crystal, symmetry, system, method, electron work function [eV]
Nb2RuAl3, P63/mmc, "(10-10) surface, 8.9 Å film", r2SCAN+SOC, 4.0